First-principles data

| Compound | Symmetry | Method | Remark | Result |
|---|---|---|---|---|
| SrGdO4 | Cm | TM | doubtful: the cells may be in different spin or electronic states, so their differences needn't come from the stated change | DOS within ~0.2 eV of EF 0.509 states/eV per atom |
| Rb2AsPS4 | P1 | MACE-MPA-0 (machine-learned potential) | - | E_form -0.66 eV/atom |